| formula | space group | theory | hyperbolic window width ΔE [eV] | CIELAB chroma C*ab | CIELAB L* | redness (a*) | colour coordinate b* | minimum ħω_p over polarizations [eV] |
|---|---|---|---|---|---|---|---|---|
| In4Li3Ge4 | P-43m | DFT-r2SCAN | 0.00 | 5 | 69 | 1 | -5 | 3.81 |